Zn₂SnAs₂I₂ (No. 115) by r2SCAN+rVV10 → incompressibility 27 GPa